Calculated properties

1. Mo(110) (clean surface), surface Mo atom (bonded to 10 Mo, and to Cl and Ti of the adsorbate; level with the adsorbate-free surface's top heavy atom; one of 4 alike) beside reacted TiCl4 (split into Cl2Ti (on Mo) and 2 × Cl (on Mo)), at a coverage of 0.89/nm²: r2SCAN on r2SCAN+rVV10 geometries (remark: other products may be lower) Bader charge on Mo in the ground state 0.00 e, Mo Bader charge (core-hole state, incl. hole charge) -0.44 e, initial-state Mo 3d5/2 CLS range over like atoms (max − min) 0.30 eV